Calculated properties

formula & system & functional & remark & shortest Mo–Mo bond length [Å] & longest Mo-Mo bond distance [Å] & min. Mo-C bond length (C in adsorbate) [Å] & d_max(Mo–C) to the adsorbate [Å] & molybdenum–nickel bond distance to the adsorbate [Å] \\
\hline
clean (110) surface of molybdenum & surface Mo atom (bonded to 10 Mo, and to 2 C and Ni of the adsorbate; 0.1 Å above the adsorbate-free surface's top heavy atom; one of 2 alike) beside reacted NiCp2 (split into C10H9Ni (on Mo) and H (on Mo)), adsorbed at a surface density of 0.89 × 10¹⁴ per cm² & r2SCAN+rVV10 & other products may be lower & 2.71 & 3.20 & 2.39 & 2.44 & 2.75 \\